{"compound": "WTaSSe3", "space_group": "#187", "system": "neutral vacancy on the selenium sublattice (site 3 of 3), simulation box of 36 atoms", "method": "r2SCAN+rVV10", "mean outward shift of the defect site's first shell of neighbours [Å]": -0.064, "largest shift of a host atom [Å]": 0.069}
{"compound": "TiNiZnIn", "space_group": "F-43m", "system": "neutral Ni vacancy, 32-atom cell", "method": "r2SCAN", "mean outward shift of the defect site's first shell of neighbours [Å]": -0.031, "largest shift of a host atom [Å]": 0.056}
{"compound": "InBiTe3", "space_group": "#2", "system": "neutral bismuth-on-tellurium antisite defect (next to 3 Bi), simulation box of 30 atoms", "method": "r2SCAN+D3(BJ)", "mean outward shift of the defect site's first shell of neighbours [Å]": -0.067, "largest shift of a host atom [Å]": 0.449}
{"compound": "PtSrO3", "space_group": "#63", "system": "neutral vacancy on the platinum sublattice, simulation box of 30 atoms", "method": "r2SCAN", "mean outward shift of the defect site's first shell of neighbours [Å]": 0.203, "largest shift of a host atom [Å]": 0.476}
{"compound": "Zr3HfS6Se2", "space_group": "#1", "system": "neutral vacancy on the sulfur sublattice (site 3 of 6), simulation box of 24 atoms", "method": "r2SCAN+D3(BJ)", "mean outward shift of the defect site's first shell of neighbours [Å]": 0.073, "largest shift of a host atom [Å]": 0.127}
{"compound": "Ba2Pt3CuGe4", "space_group": "P-4m2", "system": "neutral Pt-on-Ge antisite (site 2 of 3), 30-atom cell", "method": "r2SCAN", "mean outward shift of the defect site's first shell of neighbours [Å]": 0.109, "largest shift of a host atom [Å]": 0.120}
{"compound": "Al3RhCa2", "space_group": "#194", "system": "neutral vacancy on the calcium sublattice, simulation box of 36 atoms", "method": "r2SCAN", "mean outward shift of the defect site's first shell of neighbours [Å]": -0.025, "largest shift of a host atom [Å]": 0.202}
{"compound": "Pd3Zr2Te10", "space_group": "#2", "system": "neutral vacancy on the tellurium sublattice (site 3 of 5), simulation box of 30 atoms", "method": "rVV10", "mean outward shift of the defect site's first shell of neighbours [Å]": 0.203, "largest shift of a host atom [Å]": 0.271}
{"compound": "PdRhO2 delafossite", "system": "neutral vacancy on the oxygen sublattice, simulation box of 28 atoms", "method": "r2SCAN", "mean outward shift of the defect site's first shell of neighbours [Å]": -0.136, "largest shift of a host atom [Å]": 0.242}
{"compound": "Hg2CdS3", "space_group": "#119", "system": "neutral vacancy on the sulfur sublattice (next to 4 Hg), simulation box of 30 atoms", "method": "r2SCAN", "mean outward shift of the defect site's first shell of neighbours [Å]": -0.149, "largest shift of a host atom [Å]": 0.854}
{"compound": "WZn2MgO6", "space_group": "#146", "system": "neutral vacancy on the oxygen sublattice (4-fold site), simulation box of 40 atoms", "method": "r2SCAN", "mean outward shift of the defect site's first shell of neighbours [Å]": -0.100, "largest shift of a host atom [Å]": 0.462}
{"compound": "Ni3PdN", "space_group": "#12", "system": "neutral vacancy on the nitrogen sublattice, simulation box of 30 atoms", "method": "r2SCAN", "mean outward shift of the defect site's first shell of neighbours [Å]": -0.062, "largest shift of a host atom [Å]": 0.114}
{"compound": "ordered ZnS0.5Te0.5", "space_group": "#160", "system": "neutral vacancy on the sulfur sublattice, simulation box of 28 atoms", "method": "r2SCAN", "mean outward shift of the defect site's first shell of neighbours [Å]": 0.064, "largest shift of a host atom [Å]": 0.771}
{"compound": "PdY2Ge2", "space_group": "#127", "system": "neutral palladium-on-germanium antisite defect, simulation box of 30 atoms", "method": "r2SCAN", "mean outward shift of the defect site's first shell of neighbours [Å]": 0.001, "largest shift of a host atom [Å]": 0.110}
{"compound": "Ga6N2P3As", "space_group": "P3m1", "system": "neutral Ga vacancy (next to 3 N and 1 P), 48-atom cell", "method": "r2SCAN", "mean outward shift of the defect site's first shell of neighbours [Å]": 0.217, "largest shift of a host atom [Å]": 0.407}
{"compound": "Ga2B2P3Sb", "space_group": "#1", "system": "neutral vacancy on the gallium sublattice (site 1 of 4), simulation box of 32 atoms", "method": "r2SCAN", "mean outward shift of the defect site's first shell of neighbours [Å]": -0.137, "largest shift of a host atom [Å]": 0.341}